Simulation summary

## 4H-SiC (P63mc), Rh on Si's site, 4H polytype, charge -2, spin 3/2, on the hexagonal site of Si, about C3v symmetry, nucleus: C with 3 Si at 1.82 Å and 1 Rh at 2.09 Å, 2.09 Å from the atom with the most spin
HSE06 hybrid DFT results
principal ¹³C hyperfine coupling constant of smallest magnitude: 2.70 MHz
¹³C hyperfine tensor eigenvalue with the second-largest absolute value: 2.70 MHz
principal ¹³C hyperfine coupling constant of largest magnitude: 13.2 MHz
core spin-polarisation contribution to the ¹³C Fermi contact term: -4.04 MHz